Simulation summary

According to PET-OMat-S (machine-learned potential), orthorhombic Hf1 S8 Sn2 Zr1 [C222] (remark: doubtful: the cell and its end members may not have kept one structure) has a ΔH_mix relative to ZrSnS4 (I-4m2) and HfSnS4 (I-4m2) of 0.078 meV atom⁻¹.